DFT results

Compound  Space group  Theory  Enthalpy of mixing ΔH_mix from the P4mm end members KNaMg2P2 and KNaZn2P2 [meV atom⁻¹]
KNaMgZnP2  Pmm2, orthorhombic  HSE  -5.334